First-principles data

| Crystal | Symmetry | Functional | Remark | Enthalpy of mixing ΔH_mix from the P6/mmm end members MnB2 and WB2 [meV atom⁻¹] |
|---|---|---|---|---|
| MnWB4 | No. 71 | GGA-PBEsol | doubtful: the cell and its end members may not have kept one structure | 20.85 |